DFT results

At the rev-vdW-DF2 level, the reaction CH2CH(CH2)NC(CH2)NC(CH2)CH2* → CH2C(CH2)NC(CH2)N* + CH2CHCH2* on Ni/Si-terminated NiSi(010) (axes b < a < c) shows a breaking N-C bond distance at the TS of 2.21 Å, a ν‡ (magnitude of the imaginary frequency, fixed slab) of 251 cm⁻¹, a q<sub>Bader</sub>(ads) at the TS of -2.91 e and a ZPE correction to E<sub>a</sub>,fwd of -0.09 eV.